Within r²SCAN+rVV10, scandium-doped ZrO2, monoclinic P21/c polymorph, 12.5% cation-site substitution, 3.12% of O sites vacant as compensation (in-plane lattice fixed to the polar phase's (001) plane at 0% biaxial strain, most stable orientation of this phase, one Zr28Sc4O62 special quasirandom structure) is found to have an angle between the a and c axes of the monoclinic cell (β) of 98.7 deg, a cell volume normalised by the number of cation sites of 34.70 Å^3 and an average in-plane stress (positive = tensile, negative = compressive) of -1.7 GPa.